compound, space group, case, measured, method, remark, result
Al6PSb5, #25, -, -, DFT-PBEsol, -, volume per atom 28 Å³ per atom
TaMoCN, #44, -, -, DFT-r2SCAN, -, E_form -0.7 eV/atom
Ni2ScGe2, #139, -, -, MACE-MPA-0 (machine-learned potential), -, modulus of rigidity (Hill average) 39.75 GPa; VRH-averaged elastic modulus E 107.1 GPa; elastic modulus C11 148.6 GPa; elastic modulus C12 84.27 GPa; elastic modulus C13 104.1 GPa; elastic modulus C33 192.1 GPa
LiH4WNS4, #82, -, -, r²SCAN+D3(BJ), without LO-TO splitting, highest optical phonon frequency at Γ 3378 cm-1
RbKN2F, #12, -, -, DFT-HSE06, -, volume per atom 21 Å³ per atom
BaBSe3, #1, -, -, DFT-r2SCAN, without LO-TO splitting, highest optical phonon frequency at Γ 823 cm-1
HfMoV4, #216, -, -, DFT (LDA), -, calculated bandgap energy 0.0 eV
Y4Ti4Si3Ge, I4mm, -, -, DFT-r2SCAN, -, volume per atom 21 Å³ per atom
cubic ZrN, -, -, electron–phonon coupling constant = 0.67, DFT-r2SCAN, -, electron-phonon coupling constant λ 0.839; electronic mean free path ℓ at 300 K 4.783 nm
InGa4AlN6, #156, -, -, PBEsol+SOC, -, calculated bandgap energy 1.0 eV
B3N2As, C222, -, -, DFT-HSE06, -, calculated bandgap energy 1.6 eV
Hf2NbTe6, #162, -, -, HISS, -, density of states N(E) averaged over approximately EF ± 0.4 eV 0.385 states/eV per atom
FeBi2, Pnnm, -, -, DFT-r2SCAN, -, volume per atom 25 Å³ per atom
Mg3BiI3, #6, -, -, DFT-HSE06, -, E_form -0.9 eV/atom
Ru2Ni, I4/mmm, -, -, DFT-HSE06, -, calculated bandgap energy 0.0 eV
Be2PN3, #36, +0.75% uniaxial deformation along [001], -, rMS-RPBEl, -, volume per atom 8 Å³ per atom